1. Sr2SI2 in R-3m: rVV10 E_form -2.2 eV per atom
2. C6H4F4Br2Bi2 in P-1: rVV10 E_form -0.3 eV per atom
3. HfZr2STe5 in Cm: HSE06+D3(BJ) (remark: doubtful: it includes the strain energy of another functional's geometry) E_form -1.1 eV per atom
4. Ba3Au2Hg2Sb4 in P-3m1: PET-OMAD-S (machine-learned potential) E_form -0.7 eV per atom
5. Ca2Cd3Cu2 in C2/m: GGA-PBEsol E_form -0.2 eV per atom
6. Ag2InGaSe4 in P-3m1: HSE E_form -0.4 eV per atom
7. C10H6As4Se4 in Fmmm: r²SCAN+D3(BJ) E_form 0.3 eV per atom
8. C18H10Br2N2 in P21/c: rVV10 E_form -0.1 eV per atom